r2SCAN gives K$_2$Fe$_2$AlGaH$_{12}$ (C2) (-1.5% biaxial strain parallel to (001)) an average volume per atom of 10.2 Å³ per atom.

PBEsol gives Pb$_5$Hf$_3$Ti$_2$O$_{15}$ (lead hafnium titanium oxide) (R3m) (under 10 GPa) an average volume per atom of 12.6 Å³ per atom.

r2SCAN gives the Mn-Pt compound Mn$_3$Pt$_7$ (C2/m) (-1% [010] uniaxial strain) an average volume per atom of 15.0 Å³ per atom.

MS1 gives Y2AsBi (P4/mmm) an average volume per atom of 28.1 Å³ per atom.